[DFT-r2SCAN] Cd3Ca (Pm-3m, cubic), (111) surface plane, 10.5 Å thick film: work function = 3.33 eV
[DFT (LDA)] TiMo5 (P4/mmm), (101) surface, 9.0 Å film: work function = 4.13 eV
[DFT-HSE06] IrSbS (Pmn2_1, orthorhombic), (100) surface plane, 5.8 Å thick film (remark: doubtful: the step to a band edge, which was taken from another method's bands, may not hold here): work function = 4.94 eV
[DFT-PBEsol] AlHf (P-6m2, hexagonal), (11-20) surface plane, 6.1 Å thick film: work function = 3.34 eV
[DFT-PBE] Zr2HfN3 (I4/mmm, tetragonal), (001) surface plane, 13.7 Å thick film: work function = 2.19 eV
[DFT-PBEsol] CuNiCo (P3m1, trigonal), (11-20) surface plane, 3.7 Å thick film: work function = 4.54 eV
[DFT-r2SCAN] Ga4In2SeS5, neutral gallium vacancy (site 3 of 4) in a sheet, 36-site supercell: work function = 5.99 eV
[DFT-r2SCAN] orthorhombic PtSi, (100) surface plane, 5.6 Å thick film: work function = 5.16 eV [measured: PtSi (Pnma): work function = 5.4 eV (300 K)]
[DFT-PBE] FeSi, (001) thin film, approx. thickness 9 Å, Ru instead of the outermost Fe (remark: doubtful): work function = 4.28 eV
[DFT-PBE] TiMo (Cmmm), (100) surface, 9.5 Å film: work function = 3.65 eV
[DFT (LDA)] MnPBr (Pca2_1, orthorhombic), (100) surface plane, 11.7 Å thick film (remark: not the ground state): work function = 6.17 eV
[DFT-PBEsol] PtCu2 (P21/m), (010) surface, 6.8 Å film: work function = 4.73 eV